First-principles data

Formula; Space group; Functional; Result
Ba2ZrSi2; Ibam; r2SCAN+rVV10; "density 4.14 g/cm³; cohesive energy Ec 4.48 eV atom⁻¹; total DOS at the Fermi energy 0.063 per eV per atom"
hexagonal CuCa2Si3; P6/mmm, No. 191; DFT (r2SCAN); E_form -0.6 eV atom⁻¹